First-principles data

When an O vacancy holding one H (charge 0; as H on metal; the missing O was bonded to 2 In and 1 Zn; nearest metals In at 2.1 Å, Zn at 2.2 Å, In at 2.4 Å, Ga at 3.1 Å and Ga at 3.8 Å) in low-density amorphous InGaZnO4 (4.75 g/cm³) is calculated with HSE06 on r2SCAN geometries (remark: not checked against measurements; a learned potential made the glass; it may ionize in a larger cell; this form is never the stable one in HSE06), the standard deviation of the full EPR spectrum due to In, Ga and H hyperfine splittings is 740.4 mT, the second-moment width √M_2 of the full In, Ga and H ESR hyperfine envelope omitting the nucleus with the largest share of M_2 is 38.4 mT and the fractional spin participation ratio in a supercell of approximately 170 atoms is 0.021.